Computed values

r2SCAN shifted to the HSE06 gap gives SrVO$_2$(SeO$_3$)F [Pbca, #61] a real part of the refractive index for E ∥ a at 589 nm of 1.94, a refractive index n$_b$ at 589 nm of 2.09 and a n$_c$(589 nm) of 1.89. r2SCAN+U shifted to the HSE06 gap gives Mn2V3Sb(PO4)6 [P1] a n(589 nm) at 24° from the b axis of 1.71, a refractive index at 55° from [001] at a wavelength of 589 nm of 1.71 and a n(589 nm) at 23° from the a axis of 1.75. r2SCAN shifted to the HSE06 gap gives LaAgW$_2$O$_8$ [P-1, #2] a n(589 nm) at 19° from the b axis of 2.10, a n(589 nm) at 16° from the a axis of 2.20 and an index of refraction at 589 nm almost perpendicular to the ab-plane of 2.36. r2SCAN+rVV10 shifted to the HSE06 gap predicts that Pb3O2(SO4) [Cmcm] has a real part of the refractive index for E ∥ a at 589 nm of 2.03, a refractive index n$_b$ at 589 nm of 2.05 and a n$_c$(589 nm) of 2.07.